Simulation summary

formula & space group & functional & remark & formation enthalpy [eV/atom] \\
\hline
Al$_{3}$Ga$_{2}$P$_{3}$Sb$_{2}$ & R3m & r2SCAN & - & -0.4 \\
CsNaS & P$\bar{6}$m2 & PET-OMAD-S (machine-learned potential) & - & -1.0 \\
Al$_{4}$Au$_{4}$LaSc$_{2}$Y & C2/m & PBEsol & - & -0.8 \\
AgAuBa$_{2}$Sb$_{2}$ & P$\bar{6}$m2 & r2SCAN & - & -1.0 \\
TeOBr2I2 & C2/m & r2SCAN & doubtful: it includes the strain energy of another functional's geometry & -0.3 \\
BrCsI$_{5}$In$_{2}$Y & P1 & r2SCAN & - & -1.4 \\
Br$_{2}$ClIPt & C2/m & HSE06+D3(BJ) & - & -0.5 \\
N$_{2}$NiPtSr$_{4}$Zn$_{2}$ & I4/mmm & AM05 & - & -0.4 \\
Si$_{2}$TiV & Pmn2$_{1}$ & PBEsol & - & -0.7 \\
Al$_{2}$Ir$_{3}$Sc & P4/mmm & rSCAN & doubtful: it includes the strain energy of another functional's geometry & -1.0 \\
Ba$_{2}$LaO$_{6}$Ta & R$\bar{3}$ & WC & doubtful: it includes the strain energy of another functional's geometry & -3.2 \\
C$_{4}$HfNb$_{2}$Ta & P3m1 & r2SCAN+rVV10 & - & -0.3 \\
NPdV$_{2}$ & P6$_{3}$/mmc & MS2 & - & -0.8 \\
GePt$_{2}$Zn$_{2}$ & P$\bar{3}$m1 & PBEsol & - & -0.4 \\
MgZnSn2O6 & R3 & r2SCAN+rVV10 & - & -2.1 \\
MoTa$_{4}$W & Cmmm & PET-OMat-S (machine-learned potential) & - & -0.1 \\